Computed values

With RPBE on rescaled r2SCAN geometries, we obtain for a free-standing 0.72 nm thick (100) film of Nb3Al [Pm-3n] (5-atomic-layer slab, Al/Nb termination on both surfaces, T = 300 K, transport along the higher-conductivity in-plane <100> direction) (remark: not checked against measurements; functionals differ widely on its moments) a ballistic conductance per unit width for a Fermi level shift of -0.2 eV of 7.11 G₀/nm, a ballistic conductance per unit width for a Fermi level shift of -0.1 eV of 7.18 G₀/nm, a ballistic conductance per unit width for a Fermi level shift of +0.1 eV of 3.57 G₀/nm and a ballistic conductance per unit width for a Fermi level shift of +0.2 eV of 3.21 G₀/nm.

With r2SCAN+rVV10, we obtain for a shorted capacitor of wurtzite Al0.67Sc0.33N (0001) between Ir(111) electrodes (8 cation planes thick, ordered alloy with zigzag chains of the rarer cation, fcc Ir strained to fit the film, abrupt single-domain model, polarized from bottom to top, with one N vacancy in the outermost layer at the bottom interface, one per 55 Å², neutral cell, planes counted from the interface that the polarization points away from) (remark: not checked against measurements) a polar cation–anion offset (out of plane, cation plane no. 7) of 0.53 angstrom and a polar cation–anion offset (out of plane, cation plane no. 8) of 0.55 angstrom.

With G0W0@ωB97X-D3(BJ)//ωB97X-D3(BJ), we obtain for gaseous Rh(SiH3)(CO) (name: carbonyl(silyl)rhodium) (remark: not checked against measurements) a BE of occupied level 7 (levels counted from the highest, degeneracies grouped) of 12.5 eV, a BE of occupied level 8 (levels counted from the highest, degeneracies grouped) of 15.5 eV, a BE of occupied level 9 (levels counted from the highest, degeneracies grouped) of 15.6 eV, a BE of occupied level 10 (levels counted from the highest, degeneracies grouped) of 17.6 eV, a BE of occupied level 11 (levels counted from the highest, degeneracies grouped) of 18.7 eV and a BE of occupied level 12 (levels counted from the highest, degeneracies grouped) of 34.3 eV.

With RPBE, we obtain for S diffusion along the coincidence interface of Cu(111) with O-terminated α-quartz SiO2(0001) (matched at 4:1 surface cells, rotated by 0°, SiO2 strained by 2.8% and 2.8%) (remark: the same calculation in r2SCAN missed its lab check; an idealized interface; may depend on the cell's width) a barrier to sulfur migration by an interstitial or interstitialcy mechanism along [-101] of 1.03 eV and a barrier to sulfur migration by an interstitial or interstitialcy mechanism along [1-21] of 1.31 eV.

Calculations on (Nd, Al) co-substituted perovskite BaTiO3 (4 Nd on Ba sites and 4 Al on Ti sites per 8 formula units) (single special quasi-random cell, stress-free bulk, Cc) with HSE06 on r2SCAN+rVV10 geometries (remark: not checked against measurements; 4f levels left out) yield a computed band gap of 3.8 eV.

With harmonic transition-state theory on rev-vdW-DF2, we obtain for the surface reaction SiI4* → SiI3* + I* over ZrSi2(021), Si-terminated, axes c < a < b (remark: this method missed its lab check on barriers; it probably has a faster way to split) a log10 k_fwd (s⁻¹) at 200 °C of 10.8, a log10 k_fwd (s⁻¹) at 300 °C of 11.1, a log10 k_fwd (s⁻¹) at 400 °C of 11.4 and a log10 of the reverse rate constant in s⁻¹ at 300 °C, per site at unit coverages of 0.9.

With r2SCAN, we obtain for O on P's site at the In core of the 30° Shockley partial in InP [F-43m] (Burgers vector 1/6⟨112⟩, line along ⟨110⟩, glide plane (111), core structure: glide set, with its core atoms paired along the line, one defect per 16.7 Å of line) (remark: this method missed its lab check in Si; includes the potential of a charged line, which depends on the cell) an E_b to the dislocation (q = +1, E_b > 0 attractive) of 0.77 eV.

Calculations on vacancy-mediated migration of Y in RhAl [Pm-3m] (substituting for Rh, as a complex with a vacant Rh site) with PBEsol on r2SCAN geometries (remark: not checked against measurements; an upper bound; activation energies built on it missed their lab check) yield a barrier to long-range 3D migration of 3.70 eV and a peak energy of the highest impurity–vacancy exchange step, measured from the most strongly bound impurity–vacancy pair of 1.82 eV.

Calculations on a F_{O}-Y_{Al} pair in sapphire (Al2O3) (charge +1, atom: Y with 8 O at 2.03 to 3.06 Å and 1 F at 2.39 Å, part of the defect) with PBEsol ΔSCF on r2SCAN geometries (remark: such values missed their lab check, which had only other elements) yield a ΔE_B(Y 3d) relative to Y_Al (q = 0) of 0.69 eV.

Calculations on Mn substituting for Ni at the Σ11 (113)[1-10] symmetric tilt grain boundary in fluorite NiSi2 (one solute atom per 0.72 nm²) with RPBE (remark: not checked against measurements; the cut leaves faces that lie above the crystal's plain ones) yield a solute-induced change in the work of separation per solute atom in the Rice-Wang model, solute staying where cleavage leaves it (negative = embrittling) of 0.72 eV.

Calculations on interstitial Cl at the perfect screw dislocation in Si [Fd-3m] (Burgers vector 1/2⟨110⟩, line along ⟨110⟩, core structure: glide set, reconstructed with a double period, one defect per 15.4 Å of line) with dielectric-dependent r2SCAN hybrid on r2SCAN geometries (remark: the same calculation in r2SCAN missed its lab check) yield an E_b to the dislocation (q = +1, E_b > 0 attractive) of 2.83 eV.

With DD-PBE0 on HSE06 geometries, we obtain for Cd_{Mg} in rock-salt MgO (charge +1, spin 1/2, about D2h symmetry, nucleus: O with 5 Mg at 2.09 to 2.15 Å and 1 Cd at 2.17 Å, 3.04 Å from the atom with the most spin, mean of 2 alike) an isotropic ¹⁷O HFCC of -23.1 MHz, a ¹⁷O anisotropic HFCC A_aniso (A∥ = A_iso + 2A_aniso) of -28.1 MHz, a ¹⁷O quadrupolar coupling constant C_Q of -4.54 MHz and an integrated spin magnetization in the atom's Voronoi volume of 0.165 electrons.

Calculations on the reaction PCl3(g) → PCl2* + Cl* (dissociative adsorption) at the two atoms of one dimer (bare Ge and bare Ge) on 2×1-reconstructed Ge(001), otherwise H-terminated (2.56 nm² slab cell) with HSE06-D3(BJ)//r2SCAN+rVV10 with a ωB97M-V cluster correction (remark: not checked against measurements) yield an adsorption energy before reaction (negative if bound) of -0.90 eV and a product energy referenced to the separated reactants of -2.49 eV.

With HSE06, we obtain for V_Si near the interface of SiO2 on the 4H polytype of SiC, (11-20) face (site coordinated to 4 C in the 4H-SiC layer, at a distance of 2.3 Å from interface 1) (remark: one site in one model; the defect moves or rebonds away from this site; its rebonding leaves an atom further out short of a bond; this method missed its lab check) a vertical charge transition level (charge +2 to +1) above the valence-band maximum of 4H-SiC of 1.49 eV, a relaxation energy after the vertical transition from charge +2 to +1 of 0.39 eV, a vertical charge transition level (charge +1 to +2) above the valence-band maximum of 4H-SiC of 0.73 eV, a relaxation energy after the vertical transition from charge +1 to +2 of 0.38 eV and a ΔQ (+2/+1) of 0.8 amu^½ Å.

With r2SCAN, we obtain for a Ga atom (bonded to 5 O; 3.74 Å from the defect) at interstitial H (charge -1; as H on metal; nearest metals Zn at 1.8 Å, In at 1.9 Å, Ga at 2.9 Å, Zn at 2.9 Å and In at 3.1 Å) in amorphous In-Ga-Zn-O (In:Ga:Zn = 1:4:1) (remark: not checked against measurements; a learned potential made the glass; usually not the lowest form at this charge; without the cell's charged background, about 0.2 eV higher per unit of positive charge; with the core hole its sign may differ) a Ga 1s binding energy shift in the initial-state approximation, relative to the Ga mean in the pristine film of 0.03 eV and a ΔE_B(Ga 1s, initial state) with respect to the same site in the defect-free cell of -0.04 eV.

With PW6B95-D3(BJ)//ωB97X-D3(BJ), we obtain for the gas-phase protolysis Rh(EtCp)(CO)2 + N2H4 → Rh(NH2NH)(CO)2 + EtCpH (EtCpH: 1-ethylcyclopentadiene) (remark: the same calculation in ωB97M-V missed its lab check on activation energies) an enthalpy of the singlet transition state relative to the separated reactants at 298 K of 122.8 kJ mol⁻¹.

Calculations on a Ga atom (bonded to 5 O; 3.13 Å from the defect) at interstitial H (charge -1; as a hydroxyl; nearest metals Ga at 2.4 Å, In at 2.5 Å, In at 2.7 Å, In at 2.7 Å and In at 2.8 Å) in amorphous In-Ga oxide (In:Ga = 2:1) with HSE06 on r2SCAN geometries (remark: such values missed their lab check; a learned potential made the glass; metals trap two of the electrons, and in HSE06 such forms are almost never as stable as charge +1) yield a ⁷¹Ga quadrupole coupling C_Q (eQV_zz/h) of -15.7 MHz.

With LC-ωPBE-D3(BJ)/SMD//B3LYP-D4, we obtain for Si–Si bond cleavage by aqueous NH2O⁻ at the (111)-like SiF-Si corner site of the H-terminated Si10 cage cluster (3 extra explicit H2O, [etchant] = 1 M, associative alternative to the lowest pathway found) (remark: this method missed its lab check; rough, as a constrained structure stands in for a saddle) an effective activation Gibbs energy at 25 °C (maximum rise above the lowest preceding minimum, reactants included) of 55.6 kJ mol⁻¹.

With BEEF-vdW on rescaled rev-vdW-DF2 geometries, we obtain for outward N transport at the C49-TiSi2(021) surface terminated by Si (axes a < c < b, the most weakly bound atom of an adsorbed layer of 4.9 N atoms/nm² (4 per cell), with the others left on the surface, from its most stable site up to 2.37 Å deep to that on the surface) (remark: not checked against measurements; the real surface would probably be partly covered by its own adatoms) an effective barrier for the overall process, ZPE not included of 0.67 eV.

Calculations on a Ga_{Si}-Zr_{Si} pair in α-quartz SiO2 (net magnetization 2 μB (q = +1), 1 μB (q = 0), metastable geometry for q = 0) with DD-r2SCAN (remark: it has rearranged away from the named sites; the same atoms are lower as another defect; the carrier changes its orbital on the way; one vibration describes it poorly; such barriers missed their lab check, and real ones can be far lower) yield a non-radiative hole-capture barrier by Marcus theory, starting from charge state 0 of 0.00 eV.

With HSEsol, we obtain for a Be_{Si}-Mg_{Si} pair in 4H-SiC (lowest-energy configuration for each charge state) (remark: the spin is unsure; not checked against measurements) a charge-state -1 relaxation volume, Fermi level pinned to the valence band edge of 5.1 Å^3, a relaxation volume ΔV_rel of the -1 charge state, Fermi energy at the conduction band edge of 4.7 Å^3, a dΔE_f/dε for (001) in-plane biaxial strain (positive in tension), q = -1, ε_F = 0 at the VBM of -2 meV/%, a strain sensitivity of the defect formation energy under [100] uniaxial tensile stress, signed minimum over orientations (q = -1, Fermi level at VBM) of -75 meV/% and an upper limit over orientations of the formation energy vs. tensile strain slope, uniaxial stress along [100], charge -1, Fermi energy at the valence band edge of 94 meV/%.

Calculations on the aqueous cleavage of the Si-O bond of Si(OH)2-O in the ring Si(OH)2O(SiH2O)3 (a cluster model of SiO2) by two HF (3 further explicit waters, etchant at 1 mol/L, its parts already together, associative path) with ωB97M-V/SMD//B3LYP-D4 (remark: this method missed its lab check) yield a gas-phase electronic energy component of the Gibbs free energy of activation at 25 °C of 29.7 kJ mol⁻¹, an implicit solvation contribution to the free energy barrier at 25 °C of -33.3 kJ mol⁻¹, a ZPE contribution to ΔG‡ at 25 °C of 0.6 kJ mol⁻¹, a thermal enthalpy term ΔH‡_therm of the Gibbs energy of activation at 25 °C of -1.1 kJ mol⁻¹ and a -TΔS term in the Gibbs free energy barrier at 25 °C of 57.7 kJ mol⁻¹.

Calculations on an Ag_{Zn}-V_{Zn} pair in wurtzite ZnO [P6_3mc] (charge -1, atom: O with 3 Zn at 1.88 to 1.89 Å, 2.2 Å from the defect) with HSE06 ΔSCF on r2SCAN geometries (remark: such values missed their lab check) yield a binding-energy shift of the O 1s photoemission peak from its position in the defect-free material of -1.55 eV.

Calculations on an F atom (bonded to Al of the surface; one of 2 alike) of reacted ClF3 (split into Cl (on Al and Ru), F (on Al and Ru) and 2 × F (on Al)) on clean (110)-oriented RuAl surface (θ = 1.00 nm⁻²) with PBEsol ΔSCF on r2SCAN+rVV10 geometries (remark: not checked against measurements; other products may be lower) yield a ΔE_B(F 1s) + Φ(adsorbate-free surface), relative to the average over 3 F bonded to Cl in gaseous ClF3 of -4.22 eV.

Calculations on the reaction Rh(acac)(cod)* → Rh(cyclo[CCH2CH2CHCHCH2CH2CH])(acac)* + H* on Rh(211) (acac: acetylacetonate, cod: 1,5-cyclooctadiene) with optB88-vdW//rev-vdW-DF2 (remark: the same calculation in rev-vdW-DF2 missed its lab check) yield a saddle-point energy with respect to the gaseous reactant of -3.19 eV.

With PBEsol, we obtain for the band of the Si-N stretch of NH bonded to Hf and Si (mixed with the motion of the slab's own bonds; twist of NH2 bonded to Hf and Si; 2 modes per cell) at the reacting site before the step N-Hf(NH2)(NMe2)2* + NH3 → N-Hf(NH2)2(NMe2)* + HNMe2 (earlier: Hf(NMe2)4 binds at N-H and loses NMe2 as HNMe2, then NH3 replaces the grafted group's NMe2 with NH2, releasing HNMe2) on β-Si3N4(0001) with surface densities of 6.0 nm⁻² for NH2 and 6.0 nm⁻² for NH (lateral cell size 1.5 nm²) (remark: not checked against measurements; rough, from few k-points) an I_IR per cell (in-plane, x + y) of 260 km/mol.

With HSE06, we obtain for Al on Zr's site next to F on O's site in HfZrO4 [Pc] (polar orthorhombic phase, Hf and Zr in alternate (001) planes, charge -1, spin 1/2, on the O site with 1 Hf and 2 Zr at a mean 2.11 Å, about C1 symmetry, nucleus: Al with 5 O at 1.90 to 1.98 Å and 1 F at 1.93 Å, part of the defect, 3.95 Å from the atom with the most spin) (remark: the isotropic part lacks core polarization) a principal ²⁷Al hyperfine coupling of smallest magnitude of -0.13 MHz, an intermediate-magnitude principal value of the ²⁷Al hyperfine tensor of -0.46 MHz and a principal ²⁷Al hyperfine coupling of largest magnitude of -1.08 MHz.

Calculations on B_{Se} in antimonselite (Sb2Se3) (Wyckoff 4c, CN = 5 (Sb), d_avg = 3.00 Å) with r2SCAN+rVV10 with HSE06 band edges yield a zero-phonon line for hole capture in charge state -1 of 0.72 eV, a Franck-Condon shift d_FC for capture of a hole by a center of charge -1 of 0.36 eV, a mean phonon energy ħω for hole capture at q = -1 of 13 meV, a lower bound on the electron–phonon coupling strength (Huang–Rhys S) for hole capture at defect charge -1 of 26.7, a classical activation barrier to radiationless hole capture at a centre of charge -1 of 0.09 eV and a FWHM at 300 K of the luminescence from hole capture by a centre of charge -1 of 0.32 eV.

Calculations on antipolar orthorhombic (Pbca) ZrO2 with uncompensated vacancies on 3.12% of the O sites (clamped to the polar phase's (111) plane at -2% biaxial strain, in its own lowest orientation, Zr32O62 cell) with PBEsol (remark: not checked against measurements) yield a min(a_pc, b_pc, c_pc) of 4.994 angstrom, a middle pseudocubic lattice parameter of 5.014 angstrom and a largest of the three pseudocubic cell lengths of 5.209 angstrom.

With PBE0-D3(BJ) on r2SCAN+rVV10 geometries, we obtain for the reaction Ge-Se + HF → Ge-F + H-Se of one molecule with one Ge-Se bond in a-GeSe (for a single 2.37 Å bond selected for its low transition-state energy, attacked Ge coordinated by 2 Se and 2 Ge, leaving Se by 2 Ge, Ge–Se–Ge angle 113°) (remark: a learned potential made the glass; the attacked bond doesn't fully break) a computed E_g (supercell, Γ, product state) of 1.98 eV.

With PBEsol, we obtain for a single Bi adatom on the Nb(110) surface (remark: the same calculation in r2SCAN+rVV10 missed its lab check on metal adatoms) an energy change on adsorbing an isolated atom on the surface (negative if bound) of -4.303 eV.

With r2SCAN, we obtain for an O atom (bonded to 1 Ga and 3 Zn; to 1 Ga and 2 Zn without the defect; 3.88 Å from the defect) at interstitial H (charge +1; as a hydroxyl; nearest metals Zn at 2.3 Å, Zn at 2.5 Å, Ga at 2.6 Å, Zn at 2.8 Å and Zn at 2.9 Å) in amorphous oxide of Ga and Zn in the atomic ratio 1:2 (remark: not checked against measurements; a learned potential made the glass; without the cell's charged background, about 0.2 eV higher per unit of positive charge; with the core hole its sign may differ) an O 1s binding energy shift in the initial-state approximation, relative to the O mean in the pristine film of 0.04 eV and a ΔE_B(O 1s, initial state) with respect to the same site in the defect-free cell of 0.60 eV.